Simulation summary

Co2Pt2Al (C2/m, no. 12) / PBEsol / avg. NN distance at the Co site (12 neighbors): 2.628 Å